crystal  space group  system  theory  remark  result
Hf2VN3  Immm  -  BEEF-vdW  -  calculated electronic band gap 0.00 eV
Nb-V-Mn compound Nb2VMn3  P4/mmm  +1% biaxial strain in the (110) plane  HSE06 hybrid DFT  without LO-TO splitting  highest phonon wavenumber at q = 0 (without LO–TO splitting) 356 cm-1